Compound; Symmetry; System; Theory; Remark; Result
rhombohedral TaBiBa2O6; -; (0001) biaxial strain, ε = -1%; DFT (PBE); -; "hole conductivity effective mass (directional harmonic mean) 0.412 m_0; strain energy 2.340 meV/atom; mean in-plane normal stress in the tension-positive convention -2.153 GPa"
NiCo2Mn3; P4/mmm, No. 123; (001) biaxial strain, ε = +0.8%; DFT (PBE); -; strain perpendicular to the (001) plane -0.779 %
NiAgCu4; Cm; -; PET-OMat-S (machine-learned potential); -; formation energy from the elements 0.08 eV atom⁻¹
Ti2Cl3Br3; -; sheet; PBEsol+U; -; maximum local spin moment 0.840 μ_B
GeSi2O6; C222, No. 21; at p = 6 GPa; PW91; doubtful; hole conductivity effective mass (directional harmonic mean) 2.577 m_0
InKBr2; P-3m1, No. 164; -; DFT (PBEsol); without LO-TO splitting; highest-frequency Γ mode without LO–TO splitting 130 cm-1
Mn5O8; C2/m, No. 12; under biaxial strain of +2% in the (001) plane, other dimensions fixed; DFT (PBEsol); doubtful: this method may have relaxed the cell to another structure than the given one; net magnetic moment μ 0.08 μB per atom
Li4CoF7; F-43m; -; DFT (PBEsol); -; net magnetic moment μ 0.33 μB per atom